monoclinic Ag3Ni2 (C2/m, no. 12), (100) face, 7.6 Å film
functional: revPBE
remark: doubtful: it includes the strain energy of another functional's geometry
surface energy γ: 0.94 J m-2